First-principles data

Calculations on the surface reaction (CH$_{3}$)$_{3}$CN_ads → CH$_{3}$C(CH$_{2}$)(CH$_{3}$)N_ads + H_ads on single-crystal W(110) with rev-vdW-DF2 (remark: this method missed its lab check) yield an activation energy (E$_{a}$) relative to the adsorbed reactant state of 0.85 eV.

Calculations on the complex formed by an O interstitial and H in an interstitial position in monoclinic zirconium oxide (charge +1, on the O site with 3 Zr at 2.05 to 2.16 Å) with r2SCAN yield a Bader charge of one O atom 3.9 Å from the defect center (lower value of the 2 types at that distance) of -1.36 e, a Bader charge of one O atom 3.9 Å from the defect center (higher value of the 2 types at that distance) of -1.28 e, a net atomic charge from Bader analysis for one Zr atom 4.1 Å from the center of the defect of 2.66 e and a net atomic charge from Bader analysis for one O atom 4.4 Å from the center of the defect of -1.35 e.